compound, space group, case, functional, remark, result
gas-phase dissociation Te2⁻ → Te⁻ + Te, -, parent molecule: ditellurium, ωB97M-V//ωB97X-D3(BJ), not checked against measurements, dissociation energy at 0 K 2.48 eV
SiCl2N(CH3)2* → N(CH3)2* + SiCl2* on Si-terminated C54-TiSi2(111), -, -, rev-vdW-DF2, this method missed its lab check, activation barrier from the adsorbed reactant 0.70 eV
clean (2 × 1) Si(001) surface, -, "band of the Si-C stretch of CH3 bonded to Si (mixed with the wag of SiH2 bonded to C and Ge; one mode per cell) at the reacting site after the step SiH3CH3(g) → SiH2CH3* + H* (at neighbouring atoms of two dimers in one row (bare Si and bare Ge)), A_cell = 2.4 nm²", rev-vdW-DF2, not checked against measurements; the product may have lower forms, "infrared intensity (per cell, field normal to the surface) 7.6 km/mol"
monolayer SnS2 on monolayer HfS2 in antiparallel AbC BaC stacking, -, "stacking sequence read from the bottom up, capital letters denote anions, lattice-matched by strain", HSE06-D3(BJ) on r2SCAN+rVV10 geometries, not checked against measurements, electrostatic potential step (vacuum above minus below) -34.6 mV
a shorted capacitor of polar (Pca21) Hf0.5Zr0.5O2 (001) between Ti-ended TiN(111) electrodes, -, "8 cation planes thick, ordered alloy, rock-salt TiN strained to fit the film, abrupt single-domain model, polarization counted from cubic fluorite, with 1/2 O added for each outermost cation at its top interface, polarized away from the top interface, at the interface that the polarization points toward", r2SCAN+rVV10, not checked against measurements; the film became distorted at an interface; the film reconstructed here, distance from the film's outermost cations to the electrode's first plane 2.63 Å; buckling of the electrode's first plane 0.20 Å; Bader charge of the nearer half of the electrode 5.91 e/nm²; mean Bader charge of the film's outermost O -1.41 e; greatest height of the film's O beyond its outermost cations 1.54 Å
monoclinic zirconium(IV) oxide, "P2_1/c, monoclinic", "Hg-on-Zr substitution (HgZr), total magnetic moment 0 μB for q = +2 and 1 μB for q = +1", DFT (r2SCAN), such values missed their lab check, "relaxation energy (charge +2, from the geometry of charge +1) 0.65 eV; Huang Rhys factor (charge +2, from the geometry of charge +1) 17; effective phonon energy (charge +2, along the +2/+1 configuration coordinate) 28 meV; relaxation energy (charge +1, from the geometry of charge +2) 0.91 eV; Huang Rhys factor (charge +1, from the geometry of charge +2) 27; effective phonon energy (charge +1, along the +2/+1 configuration coordinate) 27 meV"
β-Si3N4(10-10) with 4.5 NH2 and 4.5 NH per nm², -, "etch step (*N)3Si(NH2) + HF(g) → (*N)3SiF + NH3(g) (HF replacing NH2), 1.32 nm² cell", r2SCAN+rVV10, not checked against measurements, "adsorption energy before reaction (negative if bound) -0.88 eV; reaction energy (from the separated reactants to the separated products) -1.03 eV; reaction energy (from the separated reactants to the separated products, at the best site found) -1.14 eV; reaction energy (from the separated reactants to the adsorbed products, before desorption) -1.44 eV; desorption energy of the gaseous product 0.41 eV"
supported Ti3 cluster on the bare (10-10) facet of ZnO in the wurtzite (B4) structure, -, "putative global minimum, including any reaction with the surface", r2SCAN+rVV10, "this method missed its lab check; it reacts with the surface, and a lower structure may well be missing", binding energy per atom against isolated adatoms (positive if bound) 0.19 eV; energy per atom relative to the bulk metal -2.01 eV; binding energy per atom against free atoms (positive if bound) 6.89 eV
process In(O)H(g) + e⁻ → InO(g) + H⁺(g) + 2e⁻, -, -, B2GP-PLYP-D3(BJ)//ωB97X-D3(BJ), not checked against measurements, thermochemical threshold energy at 0 K 16.09 eV
"substrate-free HfO2 film with a thickness of 4 cation layers, cut parallel to the (100) plane of the polar Pca21 crystal", -, "top and bottom surfaces each losing 2 O per 25 Å² cell and gaining 2 F per O lost, polar direction c", r2SCAN+rVV10, not checked against measurements, polar displacement in the film's middle as a share of the bulk's (along the bulk's direction) 100 %; polar displacement of the cations relative to the anions in the film's middle (in-plane magnitude) 0.288 Å; polar displacement of the cations relative to the anions in the film's middle (out-of-plane magnitude) 0.000 Å
"SiMe3Cl adsorbed on fluorinated rutile TiO2(110), with 5.2 terminal F and 5.2 bridging F per nm²", -, "not dissociated, surface concentration 0.87E14 cm-2", HSE06-D3//r2SCAN+rVV10, "not checked against measurements; depends on the slab's thickness; the surface is metastable, as it has a lower form", adsorption energy (negative if bound) -0.49 eV
reaction SiH2SiH2* → 2 SiH2* on Mo/Si-terminated tetragonal MoSi2(110), -, -, harmonic transition-state theory on RPBE//rev-vdW-DF2, -, "log10 of the forward rate constant in s⁻¹ (200 °C) 7.7; log10 of the forward rate constant in s⁻¹ (300 °C) 8.6; log10 of the forward rate constant in s⁻¹ (400 °C) 9.3; log10 of the backward rate constant in s⁻¹ (300 °C, per site at unit coverages) 6.7"